Simulation summary

AlGaZnS$_{2}$O$_{2}$ [#5]; B1WC; theoretical VBM–CBM gap: 2.59 eV
Ca$_{2}$N$_{2}$F [#15], +2% biaxial strain in the (001) plane; HSE06; theoretical VBM–CBM gap: 0.00 eV
MnPbAl$_{2}$ intermetallic [#139], on the lattice of MnGaAl2; LDA; theoretical VBM–CBM gap: 0.00 eV
ordered AlP$_{0.25}$As$_{0.25}$Sb$_{0.5}$ [#38]; r²SCANh; theoretical VBM–CBM gap: 1.45 eV
Ag4TiTe4 [I-42m], -4.5% biaxial strain in the (110) plane; r2SCAN; theoretical VBM–CBM gap: 1.00 eV
Ba2OsBiO6 [R-3], +0.75% uniaxial strain along [1-100]; B3LYP (remark: not the ground state); theoretical VBM–CBM gap: 2.29 eV
Al$_{2}$NP [#156], at 4.5 GPa; HSE06; theoretical VBM–CBM gap: 0.23 eV
ordered SrZn$_{1.5}$Cd$_{0.5}$GeSi [#5]; r²SCAN+SOC; theoretical VBM–CBM gap: 0.00 eV
Rb2CdI3Cl [Immm]; LDA; theoretical VBM–CBM gap: 1.64 eV
ordered NiGa$_{0.5}$Al$_{0.5}$ [#225]; MGGAC; theoretical VBM–CBM gap: 0.00 eV
Sr3Ca3GeO8 [C2/m], -3% biaxial strain in the (001) plane; HSE06; theoretical VBM–CBM gap: 3.58 eV
W3S5Te [Cm]; HSE06+D3(BJ); theoretical VBM–CBM gap: 1.11 eV